First-principles data

1. Ti<sub>4</sub>V<sub>2</sub>O<sub>13</sub> [C2/c]: Meep, on r²SCAN+rVV10 with the gap of HSE06 extinction ratio of the wire grid at 248 nm 47.1 dB, wire-grid polarizer transmittance at 248 nm 39 %